Calculated properties

1. single-layer NbOCl₂ with the NbOI₂-type structure, uniform polarization reversal at fixed lattice, s is the path length over all atoms: r²SCAN+rVV10 (remark: not checked against measurements) polar displacement of the metals along the metal-oxygen chain axis at s = 0.04 Å 0.11 Å, polar displacement of the metals along the metal-oxygen chain axis at s = 0.09 Å 0.08 Å, polar displacement of the metals along the metal-oxygen chain axis at s = 0.14 Å 0.05 Å, polar displacement of the metals along the metal-oxygen chain axis at s = 0.2 Å 0.02 Å, polar displacement of the metals along the metal-oxygen chain axis at s = 0.26 Å 0.00 Å
2. amorphous In-Ga-Zn oxide (In:Ga:Zn = 5:1:6), Zn atom (bonded to 4 O; 2.25 Å from the defect) at an O vacancy (charge +2; the missing O was bonded to 2 In and 2 Zn; nearest metals In at 2.2 Å, Zn at 2.2 Å, Zn at 2.2 Å, In at 2.3 Å and Zn at 3.6 Å): DFT (r2SCAN) (remark: not checked against measurements; a learned potential made the glass; includes a lasting rearrangement of the glass; without the cell's charged background, about 0.2 eV higher per unit of positive charge; with the core hole its sign may differ) initial-state Zn 1s binding energy relative to the average for zinc in the defect-free film 0.20 eV, initial-state zinc 1s core-electron binding energy minus that of the same atom without the defect -0.04 eV
3. OsAl (Pm-3m), randomly placed Os atoms on Al sites, 6.1 per 100 lattice sites, or 12% of the Al sites: r²SCAN on PBEsol geometries (remark: run without spin, though such a defect may be magnetic) electronic density of states at the Fermi energy, N(E_F) 0.67 states/(eV atom)
4. β-gallium oxide, Pt_{Ga} defect, 1×10²⁰ defects per cm³ on octahedral gallium sites, each of charge +1, ignoring scattering by free electrons and holes: PBEsol (partly with r²SCAN force constants) + T-matrix and Boltzmann transport (remark: the same calculation in r2SCAN missed its lab check on dopants that give free carriers; the longest shear waves are probably too slow) average defect scattering rate of 1 THz phonons from mass contrast alone 0.37 ns⁻¹
5. bare Ru(0001) surface, reaction [C4H9S]* + HfCl4 → Cl* + [C4H9S]HfCl3 at a full inhibitor layer of butanethiol (bound by BuSH → C4H9S* + ½ H2; 5.7 per nm²), 1.57 nm² supercell: rev-vdW-DF2//r²SCAN+rVV10 (remark: not checked against measurements; the separated products may be too high) ΔE_r for non-interacting reactants going to non-interacting products 1.25 eV
6. a-Al₂O₃ with an OH site density of 7.2 sites/nm², H2 adsorbed on a full inhibitor layer of isopropanol (bound by iPrOH + OH* → C3H7O* + H2O; 3.6 per nm²), 1.11 nm² supercell: HSE06-D3(BJ)//r²SCAN+rVV10 (remark: r2SCAN+rVV10 missed its lab check on layers' densities and losses; one patch of a glass that a learned potential made; the slab has a lower form) molecular adsorption energy (negative if bound) -0.11 eV
7. B2 on Al-terminated Al₃Ti(110): rev-vdW-DF2 (remark: this method missed its lab check) formation energy w.r.t. BH₃(g) + H₂(g) -1.43 eV
8. a-SiO₂ with an OH site density of 4.1 sites/nm², reaction [C7H17NO2Si]H* + Ru(EtCp)2 → [C7H17NO2Si]Ru(EtCp)* + EtCpH (Ru(EtCp)2 = bis(ethylcyclopentadienyl)ruthenium) at a full inhibitor layer of (3-aminopropyl)triethoxysilane (bound by APTES + H* → SiC7H18NO2* + C2H6O; 1.4 per nm²), less one molecule per cell,, 1.45 nm² supercell: rev-vdW-DF2//r²SCAN+rVV10 (remark: not checked against measurements; one patch of a glass that a learned potential made; other bonds change too; the separated products may be too high; the slab has a lower form) ΔE_r for non-interacting reactants going to non-interacting products 2.67 eV
9. In-Zn-O in the amorphous phase (In:Zn at. ratio 1:5), Zn atom (bonded to 4 O; 2.58 Å from the defect) at interstitial H (charge +1; as a hydroxyl; nearest metals Zn at 2.5 Å, Zn at 2.5 Å, Zn at 2.6 Å, Zn at 2.7 Å and Zn at 2.8 Å): DFT (r2SCAN) (remark: such values missed their lab check; a learned potential made the glass; includes a lasting rearrangement of the glass) C_Q(⁶⁷Zn) 24.8 MHz, quadrupole asymmetry parameter η 0.56
10. bare Mo(110) surface, dicarbonyl(methylcyclopentadienyl)(nitrosyl)molybdenum adsorbed on a full inhibitor layer of bis(dimethylamino)dimethylsilane (bound by SiMe2(NMe2)2 → SiC6H17N2* + ½ H2; 2.0 per nm²), less one molecule per cell,, 1.54 nm² surface unit cell, gas-phase pressure of 10 Pa: transition-state theory on optB88-vdW//r²SCAN+rVV10 (remark: not checked against measurements; the adsorbed molecule has taken so much charge that it has all but reacted; with estimated vibrations) log10 of the equilibrium fractional coverage of the molecular (non-dissociated) precursor state at 250 °C, ignoring its reactions 0.0
11. bare, unpassivated amorphous InGaZnO₄, C atom (in C2H5; bonded to 2 H and C, and to Ga of the surface) of reacted AlEt3 (split into C4H10Al (on O) and C2H5 (on Ga)), adsorbate coverage of 0.86 per nm²: PBEsol ΔSCF on r²SCAN+rVV10 geometries (remark: not checked against measurements; one small patch, and a learned potential made the glass; other products may be lower) ΔBE(C 1s) vs. C bonded to 2 H, C and Al in AlEt3(g) 0.33 eV
12. amorphous InGaZnO_x (In/Ga/Zn molar ratio 1/3/6), Ga atom (bonded to 4 O; 2.94 Å from the defect) at interstitial H (charge -1; as H on metal; nearest metals Ga at 1.6 Å, In at 2.4 Å, Zn at 2.9 Å, Ga at 2.9 Å and Ga at 3.0 Å): LAK on r²SCAN geometries (remark: such values missed their lab check; a learned potential made the glass; usually not the lowest form at this charge) C_Q (e²qQ/h) of ⁷¹Ga 15.7 MHz
13. diamond-cubic germanium (Fd3̄m), V_{Ge} defect, at the measured lattice, charge -3, spin 1/2, about C1 symmetry, nucleus: Ge with 4 Ge at 2.46 to 2.53 Å, 2.53 Å from the atom with the most spin: r²SCAN on HSE06 geometries (remark: probably depends on the cell's size; sensitive to the k-mesh) Voronoi spin population of the atom 0.057 electrons
14. nitrided SiO2 on Si0.75Ge0.25(110) strained to Si, Si atom (bonded to 3 Si at 2.33 to 2.37 Å and 1 Ge at 2.43 Å; 2.8 Å into the Si0.75Ge0.25 from the interface) in a stack: hybrid DFT (HSE06) (remark: one small model of the interface) Si IAO charge (ground state) -0.05 e
15. CH₃N(C)CH₃* on Cu(111): r²SCAN+rVV10//rev-vdW-DF2 (remark: the same calculation in rev-vdW-DF2 missed its lab check) formation energy relative to CH₄(g), NH₃(g) and H₂(g) 3.91 eV
16. *CoHCl + *H → *CoCl + *H₂ on Co(0001): r²SCAN+rVV10//rev-vdW-DF2 (remark: the same calculation in rev-vdW-DF2 missed its lab check; only an estimate, as no saddle converged) activation energy E_a (reference: reactants adsorbed separately) 1.02 eV